Calculated properties

Within DFT-r2SCAN, Sn3Ge3Si2C4 in P1 is found to have a mean nearest-neighbour (NN) separation for tin of 2.282 Å.